Simulation summary

monoclinic ZnPb$_3$STe$_2$Se (#6) by hybrid DFT (HSE06) => mean distance from Te to its nearest neighbour 2.760 Å, mean distance from Se to its nearest neighbour 2.481 Å